DFT results

## (111) surface of iridium with 25% of its fcc hollows occupied by oxygen in a 2×2 superstructure, surface Ir atom (bonded to H and 9 Ir; 1.2 Å below the adsorbate-free surface's top heavy atom) beside intact adsorbed SiHMe3, surface coverage 0.98 nm⁻²
r²SCAN ΔSCF on r²SCAN+rVV10 geometries results
remark: its lab check passed, but had no case like this; at best metastable, as a reacted form is lower
Ir 4f7/2 binding energy (referenced to the Fermi level, calibrated to one measured line): 60.47 eV
Ir 4f7/2 core-level shift with respect to the substrate line: -0.34 eV
initial-state contribution to the Ir 4f7/2 core-level shift relative to the substrate peak: -0.47 eV
core-hole screening contribution to the Ir 4f7/2 BE shift relative to the substrate signal: 0.13 eV